DFT results

CaRh4Sb12 (Im-3) by r²SCAN → V/N 24.3 Å³/atom
AuBi2Se (R-3m, rhombohedral) by r2SCAN+rVV10 → V/N 26.1 Å³/atom
CrV3W4 (P4/mmm, tetragonal) by r²SCAN → V/N 14.2 Å³/atom
AuPd6W (P4/mmm, tetragonal) by r²SCAN → V/N 15.2 Å³/atom
B4Fe4Y (P42/n, tetragonal) by r²SCAN → V/N 10.5 Å³/atom
MnS2O6F2 (P-3) by r2SCAN+U+rVV10 → V/N 13.7 Å³/atom
Ca2Ni12Si7 (P-6) by r²SCAN → V/N 12.6 Å³/atom
NpO12Pu3Rb4 (Immm, orthorhombic) by r²SCAN → V/N 16.2 Å³/atom